Si–N bond cleavage in the silicon nitride cluster model Si(NH₂)₂(OH)-NH₂ by two HF molecules in aqueous solution, explicit solvation by 3 extra waters, 1 molar etchant in preassociated form, associative channel by ωB97M-V/C-PCM//B3LYP-D4 (remark: this method missed its lab check) => Gibbs free energy of the product complex relative to the separated reactants at 25 °C -116.7 kJ/mol
(110)-oriented silicon with hydrogen surface termination outside the reaction site, band of the Si-H stretch of SiH bonded to three Si (2 modes per cell) beside the reacting site before the step SiH2Cl2(g) → SiHCl2* + H* (at two bonded surface atoms (bare Si and bare Si)), simulation cell of 1.3 nm² by PBEsol => average length of the stretching bonds 1.510 Å
amorphous InGaO_x (In/Ga = 3/1), Ga atom (bonded to 4 O at 1.85 to 1.92 Å), quenched sample no. 7, free of defects by r²SCAN (remark: such values missed their lab check; a learned potential made the glass) => nuclear quadrupole coupling constant C_Q of ⁷¹Ga 14.4 MHz, asymmetry parameter η of the electric field gradient tensor 0.79
amorphous InGaO_x (In/Ga = 2/1), In atom (bonded to 5 O; 2.29 Å from the defect) at an O vacancy (charge +2; the missing O was bonded to 3 In; nearest metals In at 2.3 Å, In at 2.6 Å, Ga at 2.9 Å, In at 3.3 Å and Ga at 3.4 Å) by r²SCAN (remark: such values missed their lab check, which had only other elements; a learned potential made the glass) => C_Q(¹¹⁵In) 244 MHz, asymmetry parameter η of the electric field gradient tensor 0.57